Computed values

[DFT-r2SCAN] rhombohedral BCeMg2Ni8 (space group R-3m, no. 166): calculated band gap = 0.00 eV